DFT results

Crystal & Functional & Remark & Result \\
\hline
P-3m1 La2O2S(0001)/Pnnm FeSe2(010) interface & r2SCAN+rVV10 with HSE06 band edges & - & valence band offset (La2O2S relative to FeSe2) -1.15 eV; conduction band offset (La2O2S relative to FeSe2) 1.38 eV \\
P6_3mc GaN(0001)A/P6_3/mmc WS2(0001) interface & r2SCAN+rVV10 with HSE06 band edges & - & valence band offset (GaN relative to WS2) -0.32 eV; conduction band offset (GaN relative to WS2) 1.38 eV \\
P4mm BaTiO3(210)/I-42d CuAlTe2(110) interface & r2SCAN+rVV10 with HSE06 band edges & - & valence band offset (BaTiO3 relative to CuAlTe2) -2.46 eV; conduction band offset (BaTiO3 relative to CuAlTe2) -1.29 eV \\
P-3m1 SrMg2Bi2(0001)/I-42d MgGeAs2(110) interface & r2SCAN+rVV10 with HSE06 band edges & this method missed its lab check & valence band offset (SrMg2Bi2 relative to MgGeAs2) 0.83 eV \\
Cmcm BaZnOS(010)/Fd-3m Ge(100) interface & r2SCAN+rVV10 with HSE06 band edges & this method missed its lab check & valence band offset (BaZnOS relative to Ge) -3.16 eV; conduction band offset (BaZnOS relative to Ge) -0.45 eV \\
R-3m Bi2Te2Se(0001)/Fm-3m SrSe(100) interface & r2SCAN+rVV10 with HSE06 band edges & this method missed its lab check & valence band offset (Bi2Te2Se relative to SrSe) -0.27 eV; conduction band offset (Bi2Te2Se relative to SrSe) -2.97 eV \\
I-42m Cu2CdGeTe4(110)/R-3m Ge4As2Te7(0001) interface & r2SCAN+rVV10 with HSE06 band edges & this method missed its lab check & valence band offset (Cu2CdGeTe4 relative to Ge4As2Te7) -0.24 eV; conduction band offset (Cu2CdGeTe4 relative to Ge4As2Te7) 0.09 eV \\
I-42d CdSnP2(100) on I-42d MgGeAs2(001), fit 3 & r2SCAN+rVV10 with dielectric-dependent hybrid r2SCAN band edges & not checked against measurements & valence band offset (CdSnP2 relative to MgGeAs2) -0.06 eV \\